First-principles data

[PET-OMat-S (machine-learned potential)] 4H-Ge (P63/mmc): elastic stiffness coefficient c44 = 35.58 GPa, ν_VRH = 0.198, HV (empirical estimate) = 6.207 GPa, vL (polycrystal) = 4.656 km s⁻¹, vt (polycrystal) = 2.858 km s⁻¹, θD from elastic constants = 325.7 K [measured: Ge (Fd-3m): Poisson's ratio 0.28, microindentation hardness 800 kgf/mm² (single crystal), longitudinal speed of sound 5.41 km/s, transverse speed of sound 3.18 km/s (298 K, quasi-isotropic); Ge (diamond structure, Fd-3m): Debye temperature 370 K (approximate value)]
[GGA-PBEsol] RbLaSe2 (R-3m): bulk modulus B = 35 GPa
[HSE] orthorhombic RbLi2BrCl2 (#71), -0.8% uniaxial strain parallel to [010]: unit-cell edge length a = 4.253 Å, unit-cell edge length b = 5.366 Å, c = 13.04 Å, density = 2.792 g cm⁻³, mean NN distance = 2.616 Å, shortest Rb–neighbor distance in the first coordination shell = 3.424 Å
[HSE] LiCa2AgP2 (P-6m2): calculated smallest direct gap = 1.627 eV
[HSEsol] SbIn3S6 (P21/m): calculated smallest direct gap = 2.240 eV
[GGA-PBEsol] rhombohedral GeBi2Se4 (#166), +0.8% isotropic strain within the (0001) plane: electronic density of states near the Fermi level (within about 0.2 eV) = 0.431 states/eV per atom, ΔE vs. the undeformed cell = 0.572 meV per atom, mean biaxial stress (tension positive) = 0.400 GPa
[BEEF-vdW] Ru7Co (R-3m): electronic density of states near the Fermi level (within about 0.2 eV) = 1.595 states/eV per atom, near-EF spin polarization = -11.14 %, maximum local spin moment = 1.619 Bohr magnetons
[MVS] hexagonal TaW3Se8 (#187), -2% uniaxial strain parallel to [11-20]: electronic density of states near the Fermi level (within about 0.4 eV) = 0.177 states/eV per atom
[PBE0] trigonal Mg2HgCdSe4 (#143): calculated energy band gap = 2.3 eV
[PET-OMat-S (machine-learned potential)] hexagonal TiPd6Ge6 (#191): lowest zone-center optical phonon frequency (negative if imaginary) = -82.66 cm-1
[GGA-PBEsol] trigonal Ga3AlN4 (#156), -0.8% uniaxial strain parallel to [0001]: mh* (harmonic average over directions) = 0.670 m0, ΔE vs. the undeformed cell = 0.803 meV per atom, uniaxial stress σ (positive in tension) = -2.761 GPa
[MACE-MPA-0 (machine-learned potential)] cubic LiHfRhGe (#216) (remark: without LO-TO splitting): highest phonon wavenumber at q = 0 (without LO–TO splitting) = 440 cm-1